First-principles data

When YNiGa [Pnma] (r2SCAN structure, axes b < a < c) is calculated with LAK + Boltzmann transport with a constant mean free path (remark: the same calculation in r2SCAN missed its lab check; a component's sign depends on the scattering that is assumed), the ordinary weak-field Hall coefficient at 295 K (negative if electron-like) (field along a) is -1.74 ×10⁻¹⁰ m³/C, the ordinary weak-field Hall coefficient at 295 K (negative if electron-like) (field along b) is -6.89 ×10⁻¹⁰ m³/C, the ordinary weak-field Hall coefficient at 295 K (negative if electron-like) (field along c) is -0.736 ×10⁻¹⁰ m³/C and the ordinary weak-field Hall coefficient at 295 K (negative if electron-like) (averaged over directions) is -3.12 ×10⁻¹⁰ m³/C.

We ran r²SCAN+rVV10//rev-vdW-DF2 on the reaction SiH2OH* → SiH2* + OH* on Si-terminated hexagonal MoSi2(10-11) (remark: the same calculation in rev-vdW-DF2 missed its lab check; the surface itself rearranges) and found that its activation barrier from the adsorbed reactant is 0.25 eV.

We ran PBEsol ΔSCF on r²SCAN geometries on Si on As's site next to a vacancy of As in zinc-blende GaAs [F-43m] (charge 0, atom: As with 4 Ga at 2.40 to 2.48 Å, 4.1 Å from the defect) (remark: such values missed their lab check; one k-point can split like atoms by about 0.3 eV) and found that its core-level As 3d binding-energy shift (relative to the perfect crystal) is 0.16 eV.

When an O atom (bonded to 2 Ga and 1 Zn; 2.78 Å from the defect) at an O vacancy (charge +2; the missing O was bonded to 2 Ga and 1 Zn; nearest metals Ga at 2.2 Å, Zn at 2.3 Å, Ga at 2.6 Å, Zn at 3.0 Å and Ga at 3.3 Å) in low-density a-InGaZnO₄ model with ρ = 5.24 g·cm⁻³ is calculated with r2SCAN meta-GGA (remark: such values missed their lab check; a learned potential made the glass; the structure isn't a minimum in HSE06; includes a lasting rearrangement of the glass), the quadrupole coupling C_Q of ¹⁷O is 5.80 MHz and the field-gradient asymmetry η is 0.72.

We ran optB88-vdW//rev-vdW-DF2 on H₂O adsorbed on Rh(111) with an O precoverage of 7.9 nm⁻² (1.01 nm² cell) (remark: the same calculation in rev-vdW-DF2 missed its lab check on clean surfaces; the layer rearranges into a higher form than its reference, and a lower one may exist; the search may have missed a lower arrangement of the layer) and found that its adsorption energy (negative if bound) is -0.48 eV and its change in adsorption energy from the clean surface (positive if weaker) is 0.04 eV.

We ran rev-vdW-DF2 on N substituting for S in free-standing monolayer 1T-HfS₂ (remark: depends on the cell's size; a lower bound, as the guest's own compounds aren't counted; not checked against measurements) and found that its formation energy when neutral (Hf-rich, with N from N2 gas) is -1.03 eV and its formation energy when neutral (S-rich, with N from N2 gas) is 1.33 eV.

We ran RPBE at r²SCAN's lattice on O on N's site next to a vacancy of N in β-Si3N4 [P63/m] (charge 0, C1 but nearly Cs symmetry, atom: the defect's O, with 2 Si as neighbours) and found that its single-atom (Einstein) wavenumber (stiffest axis, with all other atoms held) is 796 cm-1.

We ran transition-state theory on rev-vdW-DF2//r²SCAN+rVV10 on the reaction MoO2Cl2 → MoO2Cl* + Cl* at a full inhibitor layer of pyridine (bound by pyridine → C5H4N* + ½ H2; 4.5 per nm²), less one molecule per cell, on bare TiN(100) surface (1.78 nm² cell, gas at 10 Pa) (remark: not checked against measurements; from a constrained structure, not a true saddle; the adsorbed precursor is ionized, so this holds only at about one per cell; the product can fall back, so it assumes a further step that takes 1 s; with estimated vibrations) and found that its log10 of the net rate per site in s⁻¹, ignoring competing reactions (250 °C) is -0.4, its log10 of the net rate per site in s⁻¹, ignoring competing reactions (400 °C) is -3.5 and its log10 of the net rate per site in s⁻¹, ignoring competing reactions (550 °C) is -5.4.

We ran rev-vdW-DF2 on Ni₂Zn₁₁ [I4̄3m] (remark: not checked against measurements) and found that its harmonic enthalpy of formation at 298 K is -0.149 eV/atom.

When S_O in alpha-aluminum(III) oxide [R3̄c] (charge 0, atom: O with 4 Al at 1.83 to 2.09 Å, 2.7 Å from the defect) is calculated with r²SCAN ΔSCF (remark: such values missed their lab check), the core-level O 1s binding-energy shift (relative to the perfect crystal) is -0.35 eV, the initial-state part of the O 1s shift (relative to the perfect crystal) is -0.19 eV and the final-state (screening) part of the O 1s shift (relative to the perfect crystal) is -0.16 eV.

We ran rev-vdW-DF2//r²SCAN+rVV10 on initially bare HfO₂(1̄11) (monoclinic phase) + 1.5 HBr/nm² adsorbed (1.31 nm² cell) and found that its shift of the vacuum level from the unmodified surface (against the potential deep in the slab) is 0.15 eV.

We ran HSE06 hybrid DFT on F_i in a-In-Ga-Zn-O (In:Ga:Zn = 5:1:6) (at a site where it rests at charge -1 as a fluoride ion, with F bonded to Zn at 2.12 Å, In at 2.12 Å, Fermi level at the conduction band minimum, against ½F2) (remark: a learned potential made the glass; not checked against measurements; one site in one model) and found that its formation energy (charge -1) is -2.79 eV.

When the gas-phase silylation ScBr3 + Si2H6 → Sc(SiH3)Br2 + SiH3Br is calculated with PW6B95-D3(BJ)//ωB97X-D3(BJ) (remark: not checked against measurements), the reaction enthalpy at 298 K is 137.2 kJ/mol.

We ran TASK on r²SCAN geometries on β-phase Ga₂O₃ (C2/m) at a doping level of 3.2×10²¹ cm⁻³ (W substituting for 8.33% of the Ga atoms) (periodic array of neutral dopants, site beside 6 O, at the undoped r2SCAN lattice, site symmetry m, no spin-orbit coupling) (remark: not checked against measurements) and found that its shift of the valence band edge on doping (aligned at the host's cores) is -0.086 eV, its spectral weight kept by the valence band edge is 96 %, its share of the valence band edge on W is 0.2 %, its spin splitting of the valence band edge (minority minus majority) is 0.030 eV, its shift of the conduction band edge on doping (aligned at the host's cores) is 0.203 eV and its spectral weight kept by the conduction band edge is 89 %.

We ran RPBE//rev-vdW-DF2 on the reaction Ti(N(CH3)2)2* → Ti(CH3NCH2)(N(CH3)2)* + H* on Al-terminated γ-TiAl(110) (remark: may include the slab's own magnetism; the barrier may be too low, as DFT didn't follow the whole path) and found that its activation barrier from the adsorbed reactant is 0.59 eV.

We ran RPBE//r²SCAN+rVV10 on the reaction Ru(C6H6)(chd) → Ru(chd)* + C6H6* (Ru(C6H6)(chd) = (benzene)(1,3-cyclohexadiene)ruthenium) on bare Ru(0001) (1.01 nm² cell) (remark: not checked against measurements) and found that its reaction energy (from the separated reactants to the adsorbed products) is -0.67 eV.

We ran LAK on Zr₃Al₄C₆ [R3̄m] (r2SCAN structure) and found that its ballistic conductance per area (across the (0001) plane) is 0.0714 ×10¹⁵ S/m², its ballistic conductance per area (across the (10-10) plane) is 0.229 ×10¹⁵ S/m², its ballistic conductance per area (across the (11-20) plane) is 0.234 ×10¹⁵ S/m² and its ballistic conductance per area (across the (10-11) plane) is 0.229 ×10¹⁵ S/m².

When gaseous S(OH)(OEt) (name: ethoxo(hydroxo)sulfur) is calculated with binary-encounter-Bethe (BEB) theory on Hartree-Fock orbitals with an ωB97M-V threshold (remark: not checked against measurements), the peak total electron-impact ionization cross section is 11.6 Å² and the electron energy at the peak of the ionization cross section is 82 eV.

We ran rev-vdW-DF2 on CH₃CH(CH₃)NC(CH₂)NCH(CH₃)CH₃* dissociation to CH₃CH(CH₃)NCCH₂* + CH₃CH(CH₃)N* on CoSi₂(111)-Si and found that its C-N distance in the transition state (breaking bond) is 2.10 Å, its magnitude of the transition state's imaginary frequency (rigid slab) is 276 cm-1, its net Bader charge on the adsorbate in the transition state is -2.13 e and its zero-point correction to the forward barrier is -0.11 eV.

When the reaction [C7H17NO2Si]H* + HfCl4 → [C7H17NO2Si]HfCl3* + HCl at a full inhibitor layer of (3-aminopropyl)triethoxysilane (bound by APTES + H* → SiC7H18NO2* + C2H6O; 1.4 per nm²) on amorphous SiO₂ surface with an OH density of 4.1 nm⁻² (1.45 nm² cell) is calculated with HSE06-D3(BJ)//r²SCAN+rVV10 (remark: not checked against measurements; from a constrained structure, not a true saddle; one patch of a glass that a learned potential made; the products lie above the transition state; the slab has a lower form), the transition-state energy (relative to the separated reactants) is 0.26 eV.

When 2L MoSe₂ (R-type, midpoint of the AbA BcB → AbA CaC path) (at +2% biaxial strain, sites lettered from the bottom, anions in capitals) is calculated with DFT-LDA (remark: not checked against measurements), the energy relative to AbA BcB stacking is 22.75 meV per unit cell and the interlayer spacing between the facing atomic planes is 3.141 Å.

When the reaction [C5H14NSi]* + AlMe3 → Me* + [C5H14NSi]AlMe2* (AlMe3 = trimethylaluminium) at a full inhibitor layer of (dimethylamino)trimethylsilane (bound by SiMe3(NMe2) → SiC5H14N* + ½ H2; 2.0 per nm²) on clean W(110) (1.48 nm² cell) is calculated with rev-vdW-DF2//r²SCAN+rVV10 (remark: not checked against measurements; from a constrained structure, not a true saddle), the transition-state energy (relative to the separated reactants) is -0.26 eV and the activation barrier (from the adsorbed state) is 0.17 eV.

We ran HSE06 (relaxed in HSE06) on O at an interstitial site in amorphous Ga-Zn oxide (Ga:Zn = 2:1 at. ratio) (at a site where it rests at charge 0 as a peroxide ion, with O bonded to Ga at 1.86 Å, Ga at 1.92 Å, and O bonded to Ga at 2.04 Å, Zn at 2.11 Å) (remark: a learned potential made the glass; not checked against measurements, and a related check on crystals missed; one site in one model; a lower form of another sort isn't counted) and found that its transition level below conduction band (0/-1) is 1.50 eV, its transition level below conduction band (-1/-2) is 2.11 eV, its transition level above valence band (0/-1) is 1.28 eV and its transition level above valence band (-1/-2) is 0.68 eV.

We ran r²SCAN-D4//PBE0-D3(BJ) on the gas-phase reaction SnMe3(OSiH3) → SnMe2(OSiH3) + Me and found that its bond dissociation enthalpy at 298 K is 262.2 kJ/mol.